DFT results

formula & symmetry & method & average bond length from Pb to its 5 closest atoms [Å] \\
\hline
Pd-Pb compound Pd$_7$Pb$_8$ & P2/m & DFT (r2SCAN) & 2.871 \\